evGW@r2SCAN gives the neutral As_{P} defect (site 1 of 2) in Al7P4As3 (space group P1, no. 1) (28-atom supercell) a calculated widest band gap in the vicinity of the Fermi level of 2.246 eV and a calculated HOMO-LUMO gap of 2.246 eV.
PBEsol predicts that Na3YCl6 (space group R-3, no. 148) (remark: doubtful) has a hole effective mass (harmonic mean over directions) of 1.223 m_0.
HSE06 predicts that Zn substituting for Li in LiSbF6 (space group R-3) (1 in 4) (remark: doubtful: it includes the strain energy of another functional's geometry) has a substitution energy of 3.78 eV.
LDA (VWN) gives Co4Al3Ga5 (space group P-43m, no. 215) a D(E) averaged from about 0.4 eV below to about 0.4 eV above EF of 0.608 states/eV per atom.